Calculated properties

crystal  space group  case  method  result  experiment
GaAlSb2  R3m  -  PET-OMAD-S+D3(BJ) (machine-learned potential)  VRH shear modulus G 27.88 GPa; aggregate Young's modulus Y (VRH) 71.49 GPa; elastic tensor component C11 97.68 GPa; elastic tensor component C12 36.13 GPa; elastic tensor component C13 29.90 GPa; elastic tensor component C33 104.7 GPa  -
monoclinic GeHfSi7Ti7  Pm  +4.5% biaxial strain in the (001) plane  r²SCAN  mean atomic volume 16.2 Å³ per atom  -
NiAl2  P-3m1  -  GGA-PBEsol  unit-cell parameter a 2.781 angstrom; c 6.047 angstrom; ρ 4.619 g/cm^3; mean nearest-neighbor separation 2.454 angstrom; minimum first-shell distance around Al 2.454 angstrom; maximum first-shell Al–neighbour separation r_max 2.454 angstrom  -
orthorhombic Ge2Sb3ScSe8  C222  -  GGA-PBEsol  mean atomic volume 24.7 Å³ per atom  -
Sc2InAl2N5  R-3m  -3.6% biaxial strain in the (11-20) plane  PET-MAD-S 1.6 (machine-learned potential)  mean atomic volume 9.8 Å³ per atom  -
Co2PtNiSi4  Pm  -1.5% biaxial strain in the (001) plane, other dimensions held  WC  theoretical bandgap energy 0.00 eV  -
trigonal Al10TaW  P312  -  r²SCAN  mean atomic volume 15.5 Å³ per atom  -
orthorhombic HfNbSi4Ti2  Pmmm  at 5 GPa  PET-MAD-S 1.6 (machine-learned potential)  mean atomic volume 15.0 Å³ per atom  -
orthorhombic N3Nb2Ta  Amm2  +1.5% uniaxial strain along [010]  GGA-PBEsol  mean atomic volume 10.7 Å³ per atom  -
tetragonal InN4Sc3  P4/mmm  -  HSEsol  theoretical bandgap energy 1.33 eV  -
monoclinic Ge3Si5  Cm  -1.5% uniaxial strain along [100]  PBE0@PBE  theoretical Eg^dir 1.932 eV  -
zinc-blende CdS  F-43m  at 6 GPa  GW (G₀W₀@PBE)  theoretical Eg^dir 2.357 eV  CdS (sphalerite, F-43m) at ambient pressure: band gap 2.42 eV (298 K)
rhombohedral Al3N7Sc4  R-3m  R-3m order with 43% unlike pairs  GGA-PBEsol  theoretical Eg^dir 1.576 eV  -
monoclinic NbO8Ti3  P2/m  +1% biaxial strain in the (010) plane  GGA-PBEsol  mean atomic volume 10.8 Å³ per atom  -
monoclinic Ge4Ni3Pd  Pm  -2.25% uniaxial strain along [001]  DFT-LDA  near-Fermi-level density of states (DOS, window half-width ≈ 0.2 eV) 0.281 states/eV per atom  -
monoclinic O5SnW  Pm  +2.25% biaxial strain in the (010) plane, other dimensions held  r²SCAN  average of the two in-plane principal stresses (tension taken as positive) 6.582 GPa  -